Calculations on the reaction Mo(CO)6 → Mo(CO)5* + CO on OH-terminated monoclinic HfO₂(-111) (2.3 terminal and 2.3 bridging OH nm⁻²) (A = 1.31 nm² per cell) with rev-vdW-DF2//r2SCAN+rVV10 (remark: r2SCAN+rVV10 missed its lab check on barriers) yield a transition-state energy relative to the adsorbed state of 1.29 eV and a transition-state level, with the zero of energy at the separated reactants of 0.66 eV.
Calculations on the reaction O-H* + Co(iPr-amd)2 → O-Co(iPr-amd)* + HiPr-amd (Co(iPr-amd)2 = bis(N,N'-diisopropylacetamidinato)cobalt) on methylated amorphous SiO2 (a model of SiOCH), with 2.8 Si-CH3 and 1.4 OH per nm² (1.45 nm² cell) with optB88-vdW//r2SCAN+rVV10 (remark: r2SCAN+rVV10 missed its lab check on barriers; one patch of a glass that a learned potential made; the slab may have a lower form) yield a transition-state energy relative to the adsorbed state of 0.20 eV and a transition-state level, with the zero of energy at the separated reactants of -1.24 eV.
Calculations on the reaction Ge-H* + RuO4 → Ge-(RuO4·H)* on Si₀.₅Ge₀.₅(100) with OH on each dimer's Si and H on its Ge, on alternate sides of the row (A = 1.22 nm² per cell) with optB88-vdW//r2SCAN+rVV10 (remark: r2SCAN+rVV10 missed its lab check on barriers; a lower, reacted state exists; an electron probably moves on adsorption; its electronic state is in doubt; one random arrangement of the alloy) yield a transition-state energy relative to the adsorbed state of 0.11 eV.
With RPBE//r2SCAN+rVV10, we obtain for the reaction EtOH → OEt* + H* (by O-H scission, on the surface's metal atoms; EtOH = ethanol) on clean c-TaN(100), distorted (A = 1.54 nm² per cell) (remark: r2SCAN+rVV10 missed its lab check on barriers; a structure isn't fully relaxed; its electronic state is in doubt; the ideal slab's distortion is peculiar to this cell) a transition-state energy relative to the adsorbed state of 0.83 eV and a transition-state level, with the zero of energy at the separated reactants of 0.53 eV.
With optB88-vdW//r2SCAN+rVV10, we obtain for the reaction C4H10O3P* + H2O → BuPO3H2 + OH* at a full inhibitor layer of butylphosphonic acid (bound by BuPO3H2 → PC4H10O3* + ½ H2; 4.8 per nm²) on bare platinum(111) (A = 1.67 nm² per cell) (remark: r2SCAN+rVV10 missed its lab check on layers' densities and losses; a higher saddle may lie on the way) a transition-state energy relative to the adsorbed state of 1.65 eV and a transition-state level, with the zero of energy at the separated reactants of 1.28 eV.
With r2SCAN+rVV10, we obtain for the reaction Si-H* + Hf(MeCp)2Me(OMe) → Si-Hf(MeCp)2Me* + MeOH (Hf(MeCp)2Me(OMe) = methoxo(methyl)bis(methylcyclopentadienyl)hafnium) on Si(110):H with one Si–H bond per top-layer atom (A = 1.25 nm² per cell) (remark: this method missed its lab check on barriers; a lower path may exist; the saddle may be that of another motion) a transition-state energy relative to the adsorbed state of 2.30 eV and a transition-state level, with the zero of energy at the separated reactants of 1.73 eV.
Calculations on the reaction [C6H5N]H* + Hf(NMe2)4 → [C6H5N]Hf(NMe2)3* + HNMe2 (Hf(NMe2)4 = tetrakis(dimethylamido)hafnium) at a full inhibitor layer of aniline (bound by aniline → C6H6N* + ½ H2; 3.3 per nm²) on bare ruthenium(10-10) (A = 0.92 nm² per cell) with r2SCAN+rVV10 (remark: not checked against measurements; crowded by its periodic images; r2SCAN+rVV10's magnetism here may be an artefact) yield a transition-state energy relative to the adsorbed state of 1.59 eV.
Calculations on the reaction Hf(OiPr)4 → Hf(OiPr)3* + OiPr* (Hf(OiPr)4 = tetraisopropoxohafnium) on bare cobalt(0001) (A = 1.47 nm² per cell) with r2SCAN+rVV10 (remark: this method missed its lab check on barriers) yield a transition-state energy relative to the adsorbed state of 0.42 eV and a transition-state level, with the zero of energy at the separated reactants of -2.21 eV.
Calculations on the reaction CH3O3S* + H2 → MeSO3H + H* at a full inhibitor layer of methanesulfonic acid (bound by MeSO3H → CH3SO3* + ½ H2; 5.9 per nm²) on bare molybdenum(110) (A = 1.54 nm² per cell) with r2SCAN+rVV10 (remark: this method missed its lab check on layers' densities and losses; a higher saddle may lie on the way; an unconfirmed saddle) yield a transition-state energy relative to the adsorbed state of 1.13 eV, a transition-state level, with the zero of energy at the separated reactants of 0.79 eV and a largest barrier from a minimum on the path itself of 1.42 eV.
With r2SCAN+rVV10, we obtain for the reaction WF5* + H2 → WHF4* + HF on TiN(111) whose next N layer is entirely O, with one O in three carrying H, and with the surface product of O-H* + WF₆ → O-WF₅* + HF (A = 0.93 nm² per cell) (remark: not checked against measurements) a transition-state energy relative to the adsorbed state of 1.77 eV, a transition-state level, with the zero of energy at the separated reactants of 1.67 eV, a final-state energy with products adsorbed, relative to reactants at infinite separation of 1.15 eV, an overall reaction energy, separated reactants to separated products of 1.29 eV and a product desorption energy of 0.14 eV.
Calculations on the reaction O-H* + Ru(dmbd)(CO)3 → O-Ru(CO)3(dmbd·H)* (Ru(dmbd)(CO)3 = tricarbonyl(2,3-dimethylbutadiene)ruthenium) on OH-terminated 4H-SiC(0001) (one OH per surface Si atom) (A = 0.98 nm² per cell) with rev-vdW-DF2//r2SCAN+rVV10 (remark: r2SCAN+rVV10 missed its lab check on barriers; on the hexagonally stacked one of this polytype's two terraces) yield a transition-state energy relative to the adsorbed state of 2.13 eV and a transition-state level, with the zero of energy at the separated reactants of 1.63 eV.
With rev-vdW-DF2//r2SCAN+rVV10, we obtain for the reaction Ru(EtCp)* + H2 → RuH* + EtCpH on AlN(0001), with NH2 on three in four of the top Al atoms and NH3 on the rest, carrying the product of N-H* + Ru(EtCp)(NC4H4) → N-Ru(EtCp)* + pyrrole (A = 1.00 nm² per cell) (remark: not checked against measurements; a higher saddle may lie on the way; the polar slab has an unscreened field; the precursor's own reaction is doubtful) a transition-state energy relative to the adsorbed state of 1.19 eV and a transition-state level, with the zero of energy at the separated reactants of 1.11 eV.
Calculations on the reaction O-H* + Ru(PhEt)(Et-chd) → O-Ru(PhEt)(Et-chd·H)* (Ru(PhEt)(Et-chd) = (1-ethyl-1,4-cyclohexadiene)(ethylbenzene)ruthenium) on OH-terminated wz-CoO(0001), 5.7 bridge-bonded OH per nm², a model for cobalt's native oxide (A = 1.40 nm² per cell) with HSE06-D3(BJ)//r2SCAN+rVV10 (remark: r2SCAN+rVV10 missed its lab check on barriers; a lower path may exist; crowded by its periodic images) yield a transition-state energy relative to the adsorbed state of 1.85 eV and a transition-state level, with the zero of energy at the separated reactants of 0.82 eV.
With r2SCAN+rVV10, we obtain for the reaction HfCp(NMe2)3 → Hf(NMe2)3* + C5H5* (HfCp(NMe2)3 = (cyclopentadienyl)tris(dimethylamido)hafnium) on clean (100) surface of TiC (A = 1.21 nm² per cell) (remark: this method missed its lab check on barriers; a higher saddle may lie on the way; a structure isn't fully relaxed; the saddle covers only part of the step) a transition-state energy relative to the adsorbed state of 1.20 eV and a transition-state level, with the zero of energy at the separated reactants of -0.44 eV.
Calculations on the reaction O-H* + Ru(EtCp)2 → O-Ru(EtCp)* + EtCpH (Ru(EtCp)2 = bis(ethylcyclopentadienyl)ruthenium) at a full inhibitor layer of aniline (bound by aniline + OH* → C6H6N* + H2O; 4.3 per nm²), less one molecule per cell, on amorphous InGaZnO4 with 6.9 OH per nm² (1.16 nm² cell) with rev-vdW-DF2//r2SCAN+rVV10 (remark: not checked against measurements; a spectator ligand has slipped on or left its metal; crowded by its periodic images; from a constrained structure, not a true saddle; one patch of a glass that a learned potential made; the slab has a lower form) yield a transition-state energy relative to the adsorbed state of 3.52 eV.
Calculations on the reaction [C2H3O2]* + WF6 → F* + [C2H3O2]WF5* at a full inhibitor layer of acetic acid (bound by AcOH → C2H3O2* + ½ H2; 7.4 per nm²) on bare tungsten(110) (A = 1.48 nm² per cell) with optB88-vdW//r2SCAN+rVV10 (remark: not checked against measurements; a higher saddle may lie on the way; its electronic state is in doubt; the adsorbed precursor is ionized, so this holds only at about one per cell) yield a transition-state energy relative to the adsorbed state of 3.37 eV.
With r2SCAN+rVV10, we obtain for the reaction C2H5O* → C2H4 + OH* at a full inhibitor layer of ethanol (bound by EtOH → C2H5O* + H*; 5.1 per nm²) on clean (001) surface of C54-type TiSi₂ (A = 1.57 nm² per cell) (remark: this method missed its lab check on layers' densities and losses; a lower path may exist; the slab has a lower form) a ΔE‡ of 1.69 eV.
With HSE06-D3(BJ)//r2SCAN+rVV10, we obtain for the reaction Ru(EtCp)2 → C14H17Ru* + H* (by C-H scission; Ru(EtCp)2 = bis(ethylcyclopentadienyl)ruthenium) at a full inhibitor layer of acetic acid (bound by AcOH + OH* → C2H3O2* + H2O; 4.1 per nm²) on amorphous MoO₃ with 4.1 OH/nm² (model of the native oxide on Mo) (A = 1.46 nm² per cell) (remark: not checked against measurements; a structure isn't fully relaxed; its electronic state is in doubt; one patch of a glass that a learned potential made; other bonds change too; the reference layer relaxed to a lower form) a transition-state energy relative to the adsorbed state of 0.53 eV.
With r2SCAN+rVV10, we obtain for the reaction Ru(acac)(CO)2* + H2 → RuH(CO)2* + Hacac on amorphous Al2O3 with 7.2 OH per nm², carrying the product of O-H* + Ru(acac)2(CO)2 → O-Ru(acac)(CO)2* + Hacac (A = 2.22 nm² per cell) (remark: not checked against measurements; one patch of a glass that a learned potential made; the slab has a lower form) a transition-state energy relative to the adsorbed state of 0.99 eV, a transition-state level, with the zero of energy at the separated reactants of 0.21 eV, a final-state energy with products adsorbed, relative to reactants at infinite separation of -0.59 eV, an overall reaction energy, separated reactants to separated products of 0.37 eV, a reaction energy including product desorption, relative to the separated reactants, with the surface annealed of 0.23 eV and a product desorption energy of 0.96 eV.
Calculations on the reaction Hf(NMe2)4 → Hf(NMe2)3* + NMe2* (Hf(NMe2)4 = tetrakis(dimethylamido)hafnium) on bare tetragonal W2N(001), of the β-Mo2N type (1.46 nm² cell) with optB88-vdW//r2SCAN+rVV10 (remark: r2SCAN+rVV10 missed its lab check on barriers; its electronic state is in doubt; the saddle may be that of another motion; the slab has a lower form) yield a transition-state energy relative to the adsorbed state of 0.54 eV and a transition-state level, with the zero of energy at the separated reactants of -3.59 eV.
With rev-vdW-DF2//r2SCAN+rVV10, we obtain for the reaction B2H6 → B2H5* + H* (with further changes of bonds) on germanium (100) surface, 2×1 dimer reconstruction, with one hydrogen atom on each dimer atom (A = 1.28 nm² per cell) (remark: r2SCAN+rVV10 missed its lab check on barriers; a lower path may exist) a transition-state energy relative to the adsorbed state of 2.59 eV and a transition-state level, with the zero of energy at the separated reactants of 2.39 eV.
With optB88-vdW//r2SCAN+rVV10, we obtain for the reaction O-H* + Ru(C6H6)(chd) → O-Ru(chd)(C6H6·H)* (Ru(C6H6)(chd) = (benzene)(1,3-cyclohexadiene)ruthenium) on OH/NH-covered β-Si₃N₄(0001), with 6.0 OH nm⁻² and 6.0 NH nm⁻² (A = 1.50 nm² per cell) (remark: r2SCAN+rVV10 missed its lab check on barriers; a lower path may exist; the slab has a lower form) a transition-state energy relative to the adsorbed state of 1.41 eV and a transition-state level, with the zero of energy at the separated reactants of 0.55 eV.
With optB88-vdW//r2SCAN+rVV10, we obtain for the reaction C6H6N* + H2O → aniline + OH* at a full inhibitor layer of aniline (bound by aniline + OH* → C6H6N* + H2O; 3.8 per nm²) on non-crystalline RuO₂ skin on Ru(0001) carrying 3.8 OH groups per nm² (native oxide of ruthenium, modelled) (A = 1.57 nm² per cell) (remark: r2SCAN+rVV10 missed its lab check on layers' densities and losses; a higher saddle may lie on the way; its electronic state is in doubt; one patch of a glass that a learned potential made) a transition-state energy relative to the adsorbed state of 1.27 eV and a transition-state level, with the zero of energy at the separated reactants of 0.19 eV.
With rev-vdW-DF2//r2SCAN+rVV10, we obtain for the reaction O-H* + Ru(cymene)(chd) → O-Ru(cymene)(chd·H)* (Ru(cymene)(chd) = (1,3-cyclohexadiene)(p-cymene)ruthenium) on hydroxylated monoclinic ZrO2(-111), with 4.5 bridging OH per nm² (1.33 nm² cell) (remark: r2SCAN+rVV10 missed its lab check on barriers; a lower path may exist; the saddle may be that of another motion) a transition-state energy relative to the adsorbed state of 1.09 eV and a transition-state level, with the zero of energy at the separated reactants of 0.14 eV.